Simulation summary

Compound  Space group  Case  Theory  Single-axis rms vibrational amplitude of hydrogen at 298 K with a machine learning interatomic potential [angstrom]
LiTaH4  P4/mmm  element: H  PET-MAD, harmonic, on a structure that the potential relaxed and DFT didn't  0.133